{"formula": "one extra Ba atom in organosilicate glass (SiCOH) with a 1:1 methyl:Si ratio", "case": "charge +2, mean over cells", "xc": "r2SCAN", "remark": "the glass is a bond-switching model", "Bader charge of Ba at the start of migration [e]": 1.70, "total spin moment at the initial state (IS) of the hop [μ_B]": 0, "closest-atom distance from Ba at the starting site for migration [Å]": 2.69, "elastic strain energy of the glass network at the start of migration [eV]": 1.43}
{"formula": "interstitially incorporated Ba in amorphous Si₃N₄", "case": "charge +2, mean over cells' lowest sites", "xc": "r2SCAN", "remark": "a learned potential made the glass; the guest binds to a flaw of the glass in some cells", "atoms-in-molecules (AIM) charge on Ba [e]": 1.51, "total magnetization [μ_B]": 0}
{"formula": "interstitially incorporated Ba in amorphous InGaZnO₄", "case": "charge +2, mean over cells", "xc": "r2SCAN", "remark": "a learned potential made the glass", "q_Bader(Ba) at the migration saddle [e]": 1.57, "total magnetization at the diffusion saddle point [μ_B]": 0, "dNN(Ba) at the migration transition state [Å]": 2.43, "strain energy of the amorphous host at the migration saddle point [eV]": 5.97}